At the PBEsol+DMFT at 600 K with a fixed double counting level, Ni₉Fe₃Li₂P₇ in P6̄, No. 174 (double counting: fixed, kelvin: 600) shows a magnetic-ion character at the poorer band edge in DMFT, set to 0 if gapless or if a wide band determines the gap of 0.0 %.
According to PBEsol+DMFT at 600 K, 2H-barium manganese trioxide in P6₃/mmc, No. 194 (double counting: following, kelvin: 600) has a magnetic-ion character at the poorer band edge in DMFT, set to 0 if gapless or if a wide band determines the gap of 59 %.
At the PBEsol+DMFT at 600 K with a fixed double counting level, Y2MnCo3 in R-3m (double counting: fixed, kelvin: 600) shows a magnetic-ion character at the poorer band edge in DMFT, set to 0 if gapless or if a wide band determines the gap of 0.0 %.
According to PBEsol+DMFT at 600 K with a fixed double counting, Ni₂Co₂MgY in Imm2, No. 44 (double counting: fixed, kelvin: 600) has a magnetic-ion character at the poorer band edge in DMFT, set to 0 if gapless or if a wide band determines the gap of 0.0 %.
According to PBEsol+DMFT at 600 K, inverse spinel FeMn₂O₄ in Imma, No. 74 (double counting: following, kelvin: 600) has a magnetic-ion character at the poorer band edge in DMFT, set to 0 if gapless or if a wide band determines the gap of 28 %.
According to PBEsol+DMFT at 600 K, hausmannite (manganomanganic oxide) (double counting: following, kelvin: 600) has a magnetic-ion character at the poorer band edge in DMFT, set to 0 if gapless or if a wide band determines the gap of 63 % and an average long-lived magnetic moment of the Mn atoms from DMFT of 4.2 μB.
According to PBEsol+DMFT at 600 K, Na3Co2SbO6 in C2/m has a magnetic-ion character at the poorer band edge in DMFT, set to 0 if gapless or if a wide band determines the gap of 0.0 % and an average long-lived magnetic moment of the Co atoms from DMFT of 2.9 μB.
According to PBEsol+DMFT at 600 K with a fixed double counting, Ni₃MnP₂ in Pn3̄m, No. 224 (double counting: fixed, kelvin: 600) has a magnetic-ion character at the poorer band edge in DMFT, set to 0 if gapless or if a wide band determines the gap of 0.0 %.
At the PBEsol+DMFT at 600 K with a fixed double counting level, Pd₂CoTe₂ in R3̄m, No. 166 (double counting: fixed, kelvin: 600) shows a magnetic-ion character at the poorer band edge in DMFT, set to 0 if gapless or if a wide band determines the gap of 0.0 %.
According to PBEsol+DMFT at 600 K with a fixed double counting, Ni₂TeI in P4mm, No. 99 (double counting: fixed, kelvin: 600) has a magnetic-ion character at the poorer band edge in DMFT, set to 0 if gapless or if a wide band determines the gap of 0.0 %.
According to PBEsol+DMFT at 600 K, VRaHO₂ in Cmcm, No. 63 (double counting: following, kelvin: 600) has a magnetic-ion character at the poorer band edge in DMFT, set to 0 if gapless or if a wide band determines the gap of 0.0 %.
At the PBEsol+DMFT at 600 K with a fixed double counting level, FeWB in Pnma, No. 62 (double counting: fixed, kelvin: 600) shows a magnetic-ion character at the poorer band edge in DMFT, set to 0 if gapless or if a wide band determines the gap of 0.0 %.
At the PBEsol+DMFT at 600 K with a fixed double counting level, FeCoSi in Pnma (double counting: fixed, kelvin: 600) shows a magnetic-ion character at the poorer band edge in DMFT, set to 0 if gapless or if a wide band determines the gap of 0.0 %.
According to PBEsol+DMFT at 600 K with a fixed double counting, Fe4NiAl8 in I4/mmm (double counting: fixed, kelvin: 600) has a magnetic-ion character at the poorer band edge in DMFT, set to 0 if gapless or if a wide band determines the gap of 0.0 %.
According to PBEsol+DMFT at 1200 K, SnFeY₂O₇ in C2/m, No. 12 (double counting: following, kelvin: 1200) has a magnetic-ion character at the poorer band edge in DMFT, set to 0 if gapless or if a wide band determines the gap of 4 %.
According to PBEsol+DMFT at 600 K with no U on the anions, Ti₂FeO₆ in P4₂/mnm, No. 136 (double counting: following, kelvin: 600) has a magnetic-ion character at the poorer band edge in DMFT, set to 0 if gapless or if a wide band determines the gap of 41 %.